Computed values

r2SCAN predicts that a Ga atom (bonded to 4 O; 3.49 Å from the defect) at an O vacancy (charge 0; the missing O was bonded to 1 In, 1 Ga and 2 Zn; nearest metals Ga at 1.4 Å, Zn at 1.4 Å, In at 2.5 Å, Zn at 2.7 Å and Zn at 3.4 Å) in amorphous mixed oxide of indium, gallium and zinc in the atomic proportions 1:3:2 (remark: not checked against measurements; a learned potential made the glass; with the core hole its sign may differ) has an initial-state Ga 1s core-level binding energy shift relative to the Ga average in the defect-free film of -0.11 eV and an initial-state gallium 1s core-electron binding energy minus that of the same atom without the defect of -0.07 eV.

r2SCAN gives a Ga atom (bonded to 5 O; to 4 O without the defect; 3.80 Å from the defect) at an O vacancy (charge +2; the missing O was bonded to 2 In and 1 Zn; nearest metals In at 2.6 Å, In at 2.6 Å, Zn at 2.9 Å, Ga at 3.1 Å and In at 3.5 Å) in amorphous In-Ga-Zn oxide (In:Ga:Zn = 3:1:1) (remark: not checked against measurements; a learned potential made the glass; includes a lasting rearrangement of the glass; without the cell's charged background, about 0.2 eV higher per unit of positive charge; with the core hole its sign may differ) an initial-state Ga 1s core-level binding energy shift relative to the Ga average in the defect-free film of 0.17 eV and an initial-state gallium 1s core-electron binding energy minus that of the same atom without the defect of -0.23 eV.

r2SCAN gives a Ga atom (bonded to 4 O; 3.79 Å from the defect) at an O vacancy (charge 0; the missing O was bonded to 1 Ga and 3 Zn; nearest metals Zn at 1.7 Å, Ga at 1.8 Å, Zn at 2.2 Å, Zn at 3.3 Å and Zn at 3.5 Å) in low-density amorphous InGaZnO₄ (5.53 g/cm³) (remark: not checked against measurements; a learned potential made the glass; with the core hole its sign may differ) an initial-state Ga 1s core-level binding energy shift relative to the Ga average in the defect-free film of -0.06 eV and an initial-state gallium 1s core-electron binding energy minus that of the same atom without the defect of -0.06 eV.

r2SCAN gives a Ga atom (bonded to 5 O; to 6 O without the defect; 2.48 Å from the defect) at an O vacancy (charge 0; the missing O was bonded to 1 In and 2 Ga; nearest metals In at 1.5 Å, Ga at 1.8 Å, Ga at 2.5 Å, Ga at 3.4 Å and Ga at 3.7 Å) in amorphous InGaO_x (In/Ga = 1/5) (remark: not checked against measurements; a learned potential made the glass; with the core hole its sign may differ) an initial-state Ga 1s core-level binding energy shift relative to the Ga average in the defect-free film of -0.14 eV and an initial-state gallium 1s core-electron binding energy minus that of the same atom without the defect of 0.00 eV.

r2SCAN gives a Ga atom (neighbours O at 1.83, 1.85, 1.85 and 1.86 Å; nearest metal In at 3.04 Å) in amorphous mixed oxide of indium, gallium and zinc in the atomic proportions 2:2:1 (pristine, quenched model 8) (remark: not checked against measurements; a learned potential made the glass) an initial-state Ga 1s core-level binding energy shift relative to the Ga average in the defect-free film of 0.02 eV.

r2SCAN gives a Ga atom (bonded to 5 O; 2.40 Å from the defect) at an O vacancy holding one H (charge +1; as H on metal; the missing O was bonded to 3 Ga; nearest metals Ga at 1.8 Å, Ga at 1.9 Å, Ga at 2.4 Å, Ga at 3.3 Å and Ga at 3.6 Å) in Ga₂O₃ with an amorphous structure (remark: not checked against measurements; a learned potential made the glass; without the cell's charged background, about 0.2 eV higher per unit of positive charge; with the core hole its sign may differ) an initial-state Ga 1s core-level binding energy shift relative to the Ga average in the defect-free film of 0.26 eV and an initial-state gallium 1s core-electron binding energy minus that of the same atom without the defect of 0.44 eV.

r2SCAN gives a Ga atom (with a share of the trapped electrons; neighbours O at 1.87, 1.87 and 1.98 Å; nearest metal Ga at 2.60 Å; 1.51 Å from the defect) at an O vacancy (charge 0; the missing O was bonded to 2 Ga and 1 Zn; nearest metals Ga at 1.5 Å, Ga at 1.7 Å, Zn at 2.2 Å, Ga at 3.2 Å and Ga at 3.3 Å) in amorphous GaZnO_x (Ga/Zn = 2/1) (remark: not checked against measurements; a learned potential made the glass; with the core hole its sign may differ) an initial-state Ga 1s core-level binding energy shift relative to the Ga average in the defect-free film of 0.19 eV and an initial-state gallium 1s core-electron binding energy minus that of the same atom without the defect of 0.14 eV.

r2SCAN predicts that a Ga atom (bonded to 4 O; 3.60 Å from the defect) at interstitial H (charge -1; as H on metal; nearest metals Zn at 1.6 Å, In at 2.2 Å, Ga at 2.2 Å, Ga at 3.3 Å and Zn at 3.6 Å) in amorphous mixed oxide of indium, gallium and zinc in the atomic proportions 1:2:1 (remark: not checked against measurements; a learned potential made the glass; usually not the lowest form at this charge; includes a lasting rearrangement of the glass; without the cell's charged background, about 0.2 eV higher per unit of positive charge; with the core hole its sign may differ) has an initial-state Ga 1s core-level binding energy shift relative to the Ga average in the defect-free film of 0.31 eV and an initial-state gallium 1s core-electron binding energy minus that of the same atom without the defect of 0.27 eV.

r2SCAN gives a Ga atom (bonded to 5 O; 3.82 Å from the defect) at an O vacancy holding one H (charge +1; as H on metal; the missing O was bonded to 3 Ga; nearest metals Ga at 1.7 Å, Ga at 1.8 Å, Ga at 2.2 Å, Ga at 3.5 Å and Ga at 3.5 Å) in amorphous GaZnO_x (Ga/Zn = 5/1) (remark: not checked against measurements; a learned potential made the glass; without the cell's charged background, about 0.2 eV higher per unit of positive charge; with the core hole its sign may differ) an initial-state Ga 1s core-level binding energy shift relative to the Ga average in the defect-free film of 0.58 eV and an initial-state gallium 1s core-electron binding energy minus that of the same atom without the defect of 0.40 eV.

r2SCAN predicts that a Ga atom (bonded to 4 O; 3.84 Å from the defect) at an O vacancy (charge +2; the missing O was bonded to 2 In and 2 Zn; nearest metals Zn at 1.7 Å, In at 2.6 Å, Ga at 3.0 Å, Zn at 3.1 Å and Zn at 3.2 Å) in amorphous mixed oxide of indium, gallium and zinc in the atomic proportions 1:1:2 (remark: not checked against measurements; a learned potential made the glass; includes a lasting rearrangement of the glass; without the cell's charged background, about 0.2 eV higher per unit of positive charge; with the core hole its sign may differ) has an initial-state Ga 1s core-level binding energy shift relative to the Ga average in the defect-free film of 0.44 eV and an initial-state gallium 1s core-electron binding energy minus that of the same atom without the defect of 0.61 eV.

r2SCAN predicts that a Ga atom (bonded to 4 O; 3.67 Å from the defect) at an O vacancy holding one H (charge -1; as H on metal; the missing O was bonded to 1 In, 1 Ga and 1 Zn; nearest metals In at 2.2 Å, In at 2.6 Å, Ga at 3.3 Å, Zn at 3.6 Å and Ga at 3.8 Å) in amorphous mixed oxide of indium, gallium and zinc in the atomic proportions 2:1:1 (remark: not checked against measurements; a learned potential made the glass; it may ionize in a larger cell; metals trap two of the electrons, and in HSE06 such forms are almost never as stable as charge +1; includes a lasting rearrangement of the glass; without the cell's charged background, about 0.2 eV higher per unit of positive charge; with the core hole its sign may differ) has an initial-state Ga 1s core-level binding energy shift relative to the Ga average in the defect-free film of -0.13 eV and an initial-state gallium 1s core-electron binding energy minus that of the same atom without the defect of -0.10 eV.

r2SCAN predicts that a Ga atom (bonded to 5 O; 3.48 Å from the defect) at an O vacancy holding one H (charge +1; as H on metal; the missing O was bonded to 1 In and 2 Ga; nearest metals Ga at 1.9 Å, Ga at 2.0 Å, In at 2.3 Å, In at 3.3 Å and Ga at 3.5 Å) in amorphous InGaO_x (In/Ga = 1/2) (remark: not checked against measurements; a learned potential made the glass; without the cell's charged background, about 0.2 eV higher per unit of positive charge; with the core hole its sign may differ) has an initial-state Ga 1s core-level binding energy shift relative to the Ga average in the defect-free film of 0.22 eV and an initial-state gallium 1s core-electron binding energy minus that of the same atom without the defect of 0.03 eV.

r2SCAN gives a Ga atom (with a share of the trapped electrons; neighbours O at 1.87, 1.94, 1.97 and 2.32 Å; nearest metal In at 2.78 Å; 1.45 Å from the defect) at an O vacancy (charge 0; the missing O was bonded to 2 In and 1 Ga; nearest metals Ga at 1.4 Å, In at 1.8 Å, In at 2.3 Å, Zn at 2.7 Å and Zn at 3.4 Å) in amorphous In-Ga-Zn oxide (In:Ga:Zn = 4:2:3) (remark: not checked against measurements; a learned potential made the glass; with the core hole its sign may differ) an initial-state Ga 1s core-level binding energy shift relative to the Ga average in the defect-free film of 0.22 eV and an initial-state gallium 1s core-electron binding energy minus that of the same atom without the defect of 0.22 eV.

r2SCAN gives a Ga atom (bonded to 4 O; 3.51 Å from the defect) at an O vacancy (charge +2; the missing O was bonded to 1 In and 3 Zn; nearest metals Zn at 2.2 Å, In at 2.3 Å, Zn at 2.5 Å, Zn at 2.5 Å and Zn at 3.4 Å) in amorphous mixed oxide of indium, gallium and zinc in the atomic proportions 3:1:2 (remark: not checked against measurements; a learned potential made the glass; without the cell's charged background, about 0.2 eV higher per unit of positive charge; with the core hole its sign may differ) an initial-state Ga 1s core-level binding energy shift relative to the Ga average in the defect-free film of -0.24 eV and an initial-state gallium 1s core-electron binding energy minus that of the same atom without the defect of 0.06 eV.

r2SCAN predicts that a Ga atom (bonded to 4 O; 3.21 Å from the defect) at an O vacancy holding two H (charge +2; as one H on metal and a hydroxyl; the missing O was bonded to 3 In; nearest metals In at 1.8 Å, In at 2.3 Å, In at 2.3 Å, In at 3.2 Å and In at 3.6 Å) in amorphous mixed oxide of indium, gallium and zinc in the atomic proportions 10:1:1 (remark: not checked against measurements; a learned potential made the glass; without the cell's charged background, about 0.2 eV higher per unit of positive charge; with the core hole its sign may differ) has an initial-state Ga 1s core-level binding energy shift relative to the Ga average in the defect-free film of 0.17 eV and an initial-state gallium 1s core-electron binding energy minus that of the same atom without the defect of 0.07 eV.

r2SCAN predicts that a Ga atom (bonded to 4 O; to 5 O without the defect; 2.44 Å from the defect) at an O vacancy holding one H (charge +1; as H on metal; the missing O was bonded to 1 In and 2 Ga; nearest metals Ga at 1.7 Å, In at 2.2 Å, Ga at 2.4 Å, Ga at 2.7 Å and Ga at 3.5 Å) in amorphous InGaO_x (In/Ga = 3/1) (remark: not checked against measurements; a learned potential made the glass; without the cell's charged background, about 0.2 eV higher per unit of positive charge; with the core hole its sign may differ) has an initial-state Ga 1s core-level binding energy shift relative to the Ga average in the defect-free film of 0.30 eV and an initial-state gallium 1s core-electron binding energy minus that of the same atom without the defect of 0.33 eV.

r2SCAN gives a Ga atom (neighbours O at 1.88, 1.91, 1.93, 2.01 and 2.02 Å; nearest metal Ga at 3.13 Å) in amorphous GaZnO_x (Ga/Zn = 1/1) (pristine, quenched model 2) (remark: not checked against measurements; a learned potential made the glass) an initial-state Ga 1s core-level binding energy shift relative to the Ga average in the defect-free film of -0.12 eV.

r2SCAN gives a Ga atom (bonded to 4 O; 3.82 Å from the defect) at an O vacancy holding one H (charge -1; as H on metal; the missing O was bonded to 1 In and 2 Zn; nearest metals Zn at 1.8 Å, In at 2.1 Å, Zn at 2.8 Å, Zn at 2.8 Å and Zn at 3.0 Å) in amorphous mixed oxide of indium, gallium and zinc in the atomic proportions 1:3:6 (remark: not checked against measurements; a learned potential made the glass; it may ionize in a larger cell; metals trap two of the electrons, and in HSE06 such forms are almost never as stable as charge +1; without the cell's charged background, about 0.2 eV higher per unit of positive charge; with the core hole its sign may differ) an initial-state Ga 1s core-level binding energy shift relative to the Ga average in the defect-free film of 0.14 eV and an initial-state gallium 1s core-electron binding energy minus that of the same atom without the defect of 0.00 eV.